First-principles data

compound, space group, case, theory, remark, result, experiment
monoclinic HfO₂, -, "(010) slab, t_film = 5.2 Å", revPBE, -, electron affinity (EA) 1.3 eV, HfO2 (phase not stated): electron affinity 2.7 eV
CoCuNi, No. 107, -, SCAN, -, electronic density of states near the Fermi level (within about 0.4 eV) 0.799 states/eV per atom; spin polarization near the Fermi level -60.31 %; max. atomic spin moment ms 1.931 Bohr magnetons, -
PdPt₃Si₄, No. 6, -, GGA-PBEsol, -, lattice constant a 5.557 Å; unit-cell parameter b 3.588 Å; cell parameter along the c axis 5.940 Å, -
CoFe₅, No. 65, "Ni_Co center, 25% Ni doping", r²SCAN, -, electronic density of states near the Fermi level (within about 0.4 eV) 0.627 states/eV per atom; spin polarization near the Fermi level -56.26 %; total magnetic moment per cell 59.32 Bohr magnetons; max. atomic spin moment ms 2.853 Bohr magnetons, -
tetragonal O₃SrZr, No. 140, -, rSCAN, doubtful: it includes the strain energy of another functional's geometry, ΔHf -3.6 eV per atom, O3SrZr (Pnma): formation enthalpy -1767.3 kJ/mol (298 K)
rock-salt NSc, No. 225, "(001) slab, t_film = 6.8 Å", PBE0, -, electron affinity (EA) 2.5 eV, -
AlMn₂Zn, No. 123, "(110) slab, t_film = 7.7 Å", LDA, -, work function φ 4.5 eV, -
Br₂NbSe₂, No. 2, "two-dimensional (2D) nanosheet, 1 monolayer", HSE06, -, calculated minimum direct energy gap 2.023 eV, -